Computed values

AlPSe4 (#15) by r2SCAN+rVV10 → electron DOS effective mass 0.85 mₑ, effective density of states for electrons at room temperature 2e+19 cm^-3, energy separation to the next conduction band 0.71 eV, hole effective mass 2.2 mₑ, hole DOS mass mdh 3.1 mₑ, effective density of states at the valence band edge at room temperature 1.4e+20 cm^-3
K2Cr2SnS6 (C2/m) by r2SCAN meta-GGA → electron DOS effective mass 3.5 mₑ, effective density of states for electrons at room temperature 1.6e+20 cm^-3, ΔE to next CB (same spin) 0.00 eV, hole effective mass 2.8 mₑ, hole DOS mass mdh 5.9 mₑ, effective density of states at the valence band edge at room temperature 3.6e+20 cm^-3
C12H18IN (#4) by r2SCAN+rVV10 → electron DOS effective mass 7.4 mₑ, effective density of states for electrons at room temperature 5.1e+20 cm^-3, energy separation to the next conduction band 0.00 eV, hole effective mass 15 mₑ, hole DOS mass mdh 13 mₑ, effective density of states at the valence band edge at room temperature 1.2e+21 cm^-3
C30H30CoF6N6O2 (#2) by r2SCAN+rVV10 → electron DOS effective mass 8.0 mₑ, effective density of states for electrons at room temperature 5.7e+20 cm^-3, ΔE to next CB (same spin) 0.54 eV, energy of the opposite-spin conduction band minimum above the CBM 0.53 eV, hole DOS mass mdh 13 mₑ, effective density of states at the valence band edge at room temperature 1.1e+21 cm^-3